Task: estimate the DFT (LDA) result for SnGe2S3 in P3m1, no. 156.
Answer: theoretical band gap E_g 0.19 eV

Task: estimate the DFT (PBE) result for Al4Te2SeS in Pm.
Answer: theoretical band gap E_g 1.48 eV

Q: What does LDA+U give for HFeSe2 in P-1, no. 2 (at 6 GPa)?
A: The theoretical band gap E_g is 0.00 eV.

In experiments on unstrained WS2 (3R, R3m), the optical gap is 2.07 eV.
Task: estimate the DFT (LDA) result for 3R-WS2 (-4.5% biaxial strain in the (0001) plane, other dimensions held).
Answer: theoretical band gap E_g 0.81 eV

In the lab, unstrained LaTaN2O (perovskite) shows an optical gap of 2.0 eV (powder, 298 K, diffuse reflectance onset).
Task: estimate the HSE06@PBE result for LaTaN2O in Fmmm, no. 69 (+2% uniaxial strain along [010]).
Answer: theoretical band gap E_g 1.75 eV

Q: What does DFT (PBEsol) give for Li4TeSeO8 in Amm2, no. 38 (+3% biaxial strain in the (001) plane)?
A: The theoretical band gap E_g is 2.50 eV.

Task: estimate the HSEsol result for Al4TeSe2S in P3m1.
Answer: theoretical band gap E_g 1.23 eV

Task: estimate the revPBE result for Ir2GeSi2 in I4/mmm, no. 139.
Answer: theoretical band gap E_g 0.00 eV

Q: What does DFT (PBEsol) give for a 2D sheet of thallium gallium selenide (TlGaSe2)?
A: The theoretical band gap E_g is 0.82 eV.

Q: What does GW (G0W0 from PBE) give for Sb4S4BrI3 in Pm (remark: doubtful: the step to a band edge, which was taken from another method's bands, may not hold here)?
A: The theoretical band gap E_g is 2.14 eV.

Q: What does mBJ give for Hf3Si3N8 in P-6, no. 174?
A: The theoretical band gap E_g is 3.31 eV.

Q: What does DFT (PBE) give for Ta2WSi3C6 in P3m1, no. 156?
A: The theoretical band gap E_g is 0.00 eV.